Calculated properties

Formula; Symmetry; Case; Method; Remark; Result
Mo2N(001) slab (β phase, Mo/N termination) with Mo(HBr)(NH2)Br3 adsorbed; -; -; rev-vdW-DF2; "this method missed its lab check; some starts fell apart, so it may be short-lived"; ΔE_f [Mo(s), HBr(g), NH3(g), H2(g) reference] -6.61 eV
chain-C6 adsorbed on Al/Ni-terminated NiAl(110); -; chain-C6: a chain of bare carbon atoms; RPBE//rev-vdW-DF2; the same calculation in rev-vdW-DF2 missed its lab check; E_f (vs. CH4(g), H2(g)) 13.25 eV
O2 interstitial in amorphous Ga2O3; -; relative to O2 gas with E_F at the conduction band minimum, for a void-adjacent site whose q = 0 configuration is triplet O2 with neither O metal-bound; HISS; "a learned potential made the glass; not checked against measurements, and a related check on crystals missed; without dispersion; one site in one model"; "formation energy at charge 0 1.00 eV; formation energy at charge -1 0.22 eV; formation energy at charge -2 -1.99 eV"
cyclo[CH(SiCl)CHCHCHCH](ads) on NiSi(111), Ni/Si-terminated; -; -; optB88-vdW//rev-vdW-DF2; the same calculation in rev-vdW-DF2 missed its lab check; formation energy w.r.t. HCl(g) + SiH4(g) + CH4(g) + H2(g) 3.33 eV
SiH3SiH adsorbed on the (110) facet of tetragonal-phase MoSi2 terminated by molybdenum and silicon; -; -; rev-vdW-DF2; this method missed its lab check; E_f (vs. SiH4(g), H2(g)) -1.89 eV
vacant O site near the interface of the HfO2/SiO2 stack on the (001) face of Si; -; 0.9 Å into the amorphous SiO2 from interface 4, the lower (001) face of Si against SiO2, at a site bonded to 2 Si, Fermi level at the VBM of Si, against O2 molecules; HSE06; "one site in one model; not checked against measurements"; "formation energy of the defect with charge q = +1 6.12 eV; formation energy of the defect with charge q = 0 5.24 eV"
CuO(Me-amd) on Cu(111); -; Me-amd: N,N'-dimethylacetamidinate; optB88-vdW//rev-vdW-DF2; the same calculation in rev-vdW-DF2 missed its lab check; formation energy referenced to solid Cu and gas-phase CH4, NH3, H2O and H2 4.33 eV
Ti(HN(CH3)2)(NH2)Cp adsorbed on N/Ti-terminated TiN(100); -; -; RPBE//rev-vdW-DF2; the same calculation in rev-vdW-DF2 missed its lab check; ΔE_f [Ti(s), CH4(g), NH3(g), H2(g) reference] 7.62 eV
Ta2C; P-3m1; neutral Ta vacancy; PBEsol on r2SCAN geometries; not checked against measurements; formation energy referenced to bulk Ta 5.68 eV
Si-terminated IrSi(011) slab (axes b < a < c) carrying adsorbed CH; -; -; RPBE//rev-vdW-DF2; the same calculation in rev-vdW-DF2 missed its lab check; E_f (vs. CH4(g), H2(g)) 2.24 eV
CH3N(C)CH2/Ru(0001); -; -; optB88-vdW//rev-vdW-DF2; the same calculation in rev-vdW-DF2 missed its lab check; formation energy relative to CH4(g), NH3(g) and H2(g) 2.53 eV
nitrogen incorporated in place of oxygen in an amorphous In-Ga-O network (In-to-Ga ratio of 1 to 5); -; O site, originally CN = 3 with r(O–Ga) = 1.83, 1.85 Å and r(O–In) = 2.13 Å, E_C − E_F = 0, w.r.t. ½N2 and ½O2; HSE06; "a learned potential made the glass; not checked against measurements, and a related check on crystals missed; a single hole may be bound too weakly; one site in one model"; formation energy at charge 0 4.61 eV